DFT results

At the DFT-r2SCAN level, TiPt8 on ZnO(000-1) shows an interface energy E$_{int}$ of 0.79 J/m2.
At the r2SCAN with HSE06 band edges level, PtGe2 on Si(111) shows an E$_c$ − E$_F$ at the interface of 0.76 eV and an E$_F$ − E$_v$ at the interface of 0.36 eV.
At the DFT-r2SCAN level, the interface between BaSi and Si(110), with Al segregated at the interface shows an interface energy E$_{int}$ of 0.52 J/m2.
According to r2SCAN+rVV10, Ti$_5$Si$_3$(10$\bar{1}$0) (P6$_3$/mcm)/AgCoO$_2$(0001) (P6$_3$/mmc) has a minimum atom–atom distance between film and substrate of 2.60 Å and an interfacial dipole shift of -0.20 eV.